Calculated properties

compound  system  functional  remark  Et − Ev (+2/+1), 4H-SiC [eV]  +2/+1 transition level below the CBM of 4H-SiC [eV]  trap energy ET − EV for the +2/+1 transition, with respect to the a-SiO2 valence band [eV]  energy from the +2/+1 transition level up to the amorphous SiO2 CBM [eV]  Et − Ev (+1/0), 4H-SiC [eV]  +1/0 transition level below the CBM of 4H-SiC [eV]
interstitial C near the interface of SiO2 on 4H-SiC(11-20)  0.7 Å into the amorphous SiO2 from interface 2, bonded to 1 C + 1 O at charge +2, bonded to 1 C + 1 O + 1 Si at charge -2  HSE  one site in one model; a metastable level; this method missed its lab check  1.72  1.41  3.84  3.63  0.34  2.80